First-principles data

[PET-OMat-S (machine-learned potential)] anatase TiO₂ (I4₁/amd), -1% (110) biaxial strain: E_strained − E_unstrained = 1.528 meV/atom, average in-plane normal stress (+ tensile, − compressive) = -2.096 GPa
[MACE-MPA-0 (machine-learned potential)] Li2MnCoAs2 (P-4m2), +2.4% biaxial strain in the (001) plane: E_strained − E_unstrained = 6.492 meV/atom, average in-plane normal stress (+ tensile, − compressive) = 2.748 GPa
[SevenNet-0 (machine-learned potential)] rock-salt CeSb, +1% (001) biaxial strain: E_strained − E_unstrained = 2.851 meV/atom, average in-plane normal stress (+ tensile, − compressive) = 1.369 GPa
[MACE-MPA-0 (machine-learned potential)] orthorhombic ScPb₂NbO₆ (Amm2), -1.5% (100) biaxial strain: E_strained − E_unstrained = 3.111 meV/atom, average in-plane normal stress (+ tensile, − compressive) = -2.400 GPa
[DFT-PBE] cubic KNbH₃ (Pm3̄m), -1% (111) biaxial strain: E_strained − E_unstrained = 1.207 meV/atom, average in-plane normal stress (+ tensile, − compressive) = -1.393 GPa
[DFT-PBEsol] BaSrTi2O6 (Amm2), +1% biaxial strain in the (001) plane: E_strained − E_unstrained = 2.532 meV/atom, average in-plane normal stress (+ tensile, − compressive) = 3.524 GPa
[Tersoff (force field)] GeSi13 (Cm), -4.5% biaxial strain in the (001) plane: E_strained − E_unstrained = 45.09 meV/atom, average in-plane normal stress (+ tensile, − compressive) = -8.165 GPa
[PW91] hexagonal CdSe, +0.8% (0001) biaxial strain: E_strained − E_unstrained = 0.905 meV/atom, average in-plane normal stress (+ tensile, − compressive) = 0.603 GPa
[MACE-MPA-0 (machine-learned potential)] hexagonal TiCoGe (P6̄2m), -1.5% (0001) biaxial strain: E_strained − E_unstrained = 4.031 meV/atom, average in-plane normal stress (+ tensile, − compressive) = -3.254 GPa
[SevenNet-0 (machine-learned potential)] LaAl3C3 (P63/mmc), -2.4% biaxial strain in the (0001) plane: E_strained − E_unstrained = 14.49 meV/atom, average in-plane normal stress (+ tensile, − compressive) = -7.537 GPa
[DFT-PBE] tetragonal ordered InAs₀.₅Sb₀.₅ (P4̄m2), ε_biax = -2.25% in the (100) plane, all other strains zero: E_strained − E_unstrained = 10.98 meV/atom, average in-plane normal stress (+ tensile, − compressive) = -2.493 GPa
[DFT (r2SCAN)] monoclinic ordered GeS₀.₅Se₁.₅ (C2), -1.2% (001) biaxial strain: E_strained − E_unstrained = 1.211 meV/atom, average in-plane normal stress (+ tensile, − compressive) = -0.493 GPa